DFT results

With PBEsol on r²SCAN+rVV10 geometries, we obtain for a shorted capacitor of wurtzite Al0.67Sc0.33N (0001) between Mo(110) electrodes (8 cation planes thick, ordered alloy with zigzag chains of the rarer cation, bcc Mo strained to fit the film, abrupt single-domain model, polarized from bottom to top, with one N vacancy in the outermost layer at the top interface, one per 83 Å², neutral cell) (remark: not checked against measurements) an E_f(vacancy) (vs. N2 at 0 K, uncorrected) of 2.92 eV.
With RPBE on r²SCAN+rVV10 geometries, we obtain for FE Hf0.5Zr0.5O2(111) (Pca2_1) between (111)-oriented iridium plates with no voltage across them (6 cation planes thick, ordered alloy, fcc Ir strained to fit the film, abrupt single-domain model, polarization counted from cubic fluorite, polarized from bottom to top, with one O vacancy just above cation plane 5 from the bottom (by its place in the cubic fluorite), on a site that is fourfold in the bulk, one per 45 Å², neutral cell) (remark: not checked against measurements) an E_f(vacancy) (vs. O2 at 0 K, uncorrected) of 4.66 eV.
Calculations on a short-circuited Ir(111)/wurtzite Al0.67Sc0.33N(0001)/Ir(111) capacitor (8 cation planes thick, ordered alloy with zigzag chains of the rarer cation, fcc Ir strained to fit the film, abrupt single-domain model, polarized from bottom to top, with one N vacancy in the outermost layer at the top interface, one per 55 Å², neutral cell) with PBEsol on r²SCAN+rVV10 geometries (remark: not checked against measurements) yield an E_f(vacancy) (vs. N2 at 0 K, uncorrected) of 2.03 eV.
Calculations on a wurtzite AlN(0001) capacitor with shorted RhAl(110) electrodes (8 cation planes thick, CsCl-type RhAl strained to fit the film, abrupt single-domain model, polarized from bottom to top, with one N vacancy in the outermost layer at the bottom interface, one per 83 Å², neutral cell) with LDA on r²SCAN+rVV10 geometries (remark: not checked against measurements; the electrode is strained by up to 6.4%; an electrode reconstructed) yield an E_f(vacancy) (vs. N2 at 0 K, uncorrected) of 2.61 eV.